Ta2GaC(0001)/CaZnF4(101) stack by r²SCAN+rVV10 with HSE06 band edges (remark: this method failed a lab check: a barrier's change between two metals on one substrate) => electron barrier 1.59 eV, hole barrier 6.23 eV